Calculated properties

[Boltzmann equation in the hybrid HSE06, with In's mass set to 127.6] La3InTe2 in Immm, temperature: 300, mass of: In, mass: 127.6 (remark: without scattering by electrons; metallic, and in good metals electrons carry most of the heat; the lattice part leaves out scattering by electrons, so may be too high): direction-averaged lattice thermal conductivity κ_lat at 300 K from the HSE06 phonon BTE with one element's atomic mass altered = 13.79 W/m-K, largest eigenvalue of the κl tensor at 300 K (Peierls–Boltzmann equation, HSE06, mass of one species rescaled) = 19.18 W/m-K, HSE06 Boltzmann-transport lattice thermal conductivity κl along the poorest-conducting direction at 300 K after mass substitution on one element = 11.05 W/m-K, ratio of maximum to minimum directional lattice thermal conductivity at 300 K from the Boltzmann transport equation with HSE06 and a modified atomic mass for one element = 1.74, HSE06-BTE mean phonon thermal conductivity κph at 300 K with no isotope disorder and the mass of one element substituted = 13.96 W/m-K, HSE06 phonon BTE thermal conductivity in the a direction at 300 K with a modified mass for one atomic species = 11.14 W/m-K